Formula; Space group; System; Functional; Remark; ⁹³Nb Fermi contact hyperfine coupling a_iso [MHz]
monoclinic HfO2; P21/c; Nb on Hf's site next to interstitial H, charge -1, spin 1/2, about C1 symmetry, nucleus: Nb with 1 H at 1.76 Å and 7 O at 2.08 to 2.32 Å, part of the defect and with the most spin; PBEsol on HSE06 geometries; "transition-metal guests' couplings missed their lab check; much of the isotropic part may be the PAW potential's error; the PAW potential put a test molecule's isotropic part far off; the orbital term is left out, and may be large"; -184